Computed values

- In2B2P3Sb (R3m): r2SCAN electronic DOS in a window of about ±0.2 eV centered on the Fermi energy 0.025 states/eV per atom
- CuIn6Sb2 (P-62m): revTPSS (remark: doubtful) electronic DOS in a window of about ±0.2 eV centered on the Fermi energy 0.462 states/eV per atom